Calculated properties

- amorphous Ga-Zn oxide (Ga:Zn = 1:5), Zn atom (neighbours O at 1.90, 1.98, 1.99 and 2.09 Å; nearest metal Zn at 2.66 Å; 2.4 Å from the defect) at interstitial H (charge 0; as H on metal; nearest metals Zn at 1.7 Å, Zn at 1.8 Å, Zn at 2.4 Å, Zn at 2.7 Å and Zn at 3.4 Å): LAK on r2SCAN geometries (remark: a learned potential made the glass; the structure isn't a minimum in HSE06; this form is never the stable one in HSE06) s-orbital spin population in the atom's PAW sphere -0.004 electrons, spin-up minus spin-down p occupancy of the atom's PAW sphere -0.005 electrons, on-site d spin population (PAW sphere) 0.000 electrons